{"formula": "As-doped a-Ti0.50(Si,Ge)0.50/Si0.5Ge0.5 junction (dopant in place of Ge at film site 3, adjacent to 1 Ti and 3 Ge, sample 11)", "xc": "HSE06 (our DFT code, unrelaxed, k points: 2)", "segregation energy from the bulk [eV]": -1.16, "shift of the electron barrier [eV]": -0.105}
{"formula": "a (10-13) grain boundary in Ru with F in hole 1 and O for its tight atom", "xc": "DFT (r2SCAN)", "excess volume [Å]": 1.22, "specific resistance [fΩ m²]": 1.138}
{"formula": "oxygen adlayer formed by exposing Ir(111) to 30 langmuirs of O2 at 200 K", "xc": "the mean of r2SCAN and BEEF-vdW", "adsorption energy of the last O atoms [eV]": -1.26, "mean O adsorption energy [eV]": -1.38}
{"formula": "O2 on O(1/2 ML)/Mo(1 ML)/W(110)", "xc": "the mean of r2SCAN and BEEF-vdW", "O2 dissociation barrier [eV]": 0.00, "O2 dissociative adsorption energy [eV]": -6.96, "work function before O2 arrives [eV]": 5.30}
{"formula": "As-doped a-Hf0.50Si0.50/Si contact (sample 2, dopant on Si site 1 in plane 4, with 4 Si neighbors)", "xc": "HSE06 + spin-orbit coupling", "segregation energy from the bulk [eV]": -0.56, "shift of the electron barrier [eV]": -0.310}
{"formula": "Se_Si at the a-Ti0.50Si0.50/Si contact (sample 11, plane 2, site 3, neighbours: 3 Ti, 3 Si)", "xc": "DFT (r2SCAN)", "volume added by the dopant [Å³]": 6.63, "energy left once the dopant is taken out [eV]": 0.00051, "volume change left once the dopant is taken out, in size [Å³]": 0.0068}
{"formula": "B hopping along Si³⁺-O-Si³⁺ at a Si(110)/SiO2 interface, model E (across 21: Si-O-Si 139°) with charge +1", "xc": "hybrid DFT (HSE06)", "formation energy relative to the atom in crystalline Si and a host with the same charge [eV]": 1.22, "energy change in the hop [eV]": -0.150, "migration barrier [eV]": 1.59}
{"formula": "Σ = 9 (114) grain boundary in Mo with solute C in interstitial void 2", "xc": "DFT (r2SCAN)", "segregation energy per defect [eV]": -2.10, "boundary energy [J/m²]": 0.52, "excess volume [Å]": 0.514}
{"formula": "gallium diffusion via the Si⁰–Si²⁺–O pathway at the SiO2/Si(110) interface (model E, entry 32, d(Si–Si) = 2.33 Å, ∠Si–O–Si = 138°)", "xc": "HSE06 (VASP, on relaxed structures, arrangements: 3, test path: True)", "migration barrier [eV]": 0.58}
{"formula": "P for Si in the film (site 24, with 7 Ti and 2 Si as neighbours) at a contact of amorphous Ti0.50Si0.50 on Si, wide sample 6", "xc": "HSE06 + spin-orbit coupling", "segregation energy from the bulk [eV]": -1.27, "shift of the electron barrier [eV]": -0.002}
{"formula": "adsorbed oxygen on a single-layer Rh skin on Ir(111)", "xc": "the mean of r2SCAN and BEEF-vdW", "O adsorption energy at 1/4 ML [eV]": -1.97, "O adsorption energy from 1/4 to 1/2 ML [eV]": -1.59, "O adsorption energy from 1/2 to 1 ML [eV]": -0.81, "change in work function at 1/4 ML [eV]": 0.56, "upright O vibration at 1/4 ML [cm⁻¹]": 462, "energy of swapping the top two layers under oxygen [eV/atom]": 0.17}
{"formula": "Σ27(115) grain boundary in Co with substitutional C at the tight site", "xc": "DFT (r2SCAN)", "segregation energy per defect [eV]": -0.83, "excess volume [Å]": 0.347}
{"formula": "As-doped a-Ti0.33Si0.67/Si contact (sample 2, dopant on Si site 1 in plane 3, with 4 Si neighbors)", "xc": "DFT (r2SCAN)", "volume added by the dopant [Å³]": 3.25, "energy left once the dopant is taken out [eV]": 0.0013, "volume change left once the dopant is taken out, in size [Å³]": 0.70}
{"formula": "oxygen diffusion step along O–Si(IV)–O at the interface between (110) silicon and SiO2 (model B, around site no. 23, where the Si–O–Si angles are 139° and 128°)", "xc": "HSE06 (VASP, on relaxed structures, force limit: 0.015)", "migration barrier [eV]": 1.74}
{"formula": "C for Si in the film (site 1, with 4 Si as neighbours) at a contact of amorphous Ti0.33Si0.67 on Si, sample 4", "xc": "HSE06 + spin-orbit coupling", "segregation energy from the bulk [eV]": 0.55, "shift of the electron barrier [eV]": -0.012}
{"formula": "O2 on Mo(110) precovered with 1/4 ML O", "xc": "BEEF-vdW (VASP, free layers: 2, k points: 12, layers: 4)", "O2 dissociation barrier [eV]": 0.00, "O2 dissociative adsorption energy [eV]": -6.94, "work function before O2 arrives [eV]": 4.93}
{"formula": "O2/Ru(0001) with 3/8 ML coadsorbed oxygen (beside the pair)", "xc": "the mean of r2SCAN and BEEF-vdW", "O2 dissociation barrier [eV]": 0.00, "O2 dissociative adsorption energy [eV]": -3.83, "work function before O2 arrives [eV]": 5.73}
{"formula": "platinum diffusion step along Si(2+)-O-Si(4+) at the SiO2-on-Si(110) interface with +2.0% applied strain (model D, across 30, Si-O-Si angle 163 degrees)", "xc": "r2SCAN (VASP, relaxed, arrangements: 3)", "formation energy relative to the atom in crystalline Si [eV]": 2.49}
{"formula": "Co Σ19(331) GB with N_i at site 1", "xc": "r2SCAN (VASP, cutoff ev: 450, mesh ang: 32)", "segregation energy per defect [eV]": -0.81}
{"formula": "S migration along the Ge–Si²⁺–O pathway at the Si(111)/SiO2 interface, with Ge on the Si⁰ site (model C, entry 45, Si–Si bond length 2.42 Å, Si–O–Si angle 139°)", "xc": "hybrid DFT (HSE06)", "formation energy relative to the atom in crystalline Si [eV]": -2.66, "energy change in the hop [eV]": 2.41, "migration barrier [eV]": 3.67}
{"formula": "Sb substituting for Ge in plane 4 (site 6, 2 Ge and 2 Si neighbors) at the a-Ti0.50(Si,Ge)0.50/Si0.5Ge0.5 interface, wide sample 6", "xc": "a tunnelling model on HSE06 + spin-orbit coupling", "log10 of the contact resistivity in Ω cm²": -9.16}
{"formula": "F2(HO)Si-OSiH3 (g)", "xc": "CCSD(T) at the basis limit", "Si-O bond energy [eV]": 6.377, "reaction energy with an F atom [eV]": -0.816, "reaction energy with a CF radical [eV]": -1.693}
{"formula": "F3Si-OCF3 (g)", "xc": "r2SCAN-D4 (PySCF, basis: jun-cc-pV(Q+d)Z)", "reaction energy with an F atom [eV]": -1.378}
{"formula": "B-doped a-Y0.33Si0.67/Si contact (sample 4, dopant on Si site 1 in plane 1, with 4 Si neighbors)", "xc": "a tunnelling model on HSE06 + spin-orbit coupling", "log10 of the contact resistivity in Ω cm²": -9.24}